## orthorhombic hafnium molybdenum silicide (HfMo₂Si₆) [C222]
PET-OMat-S (machine-learned potential) results
energy of formation: -0.43 eV per atom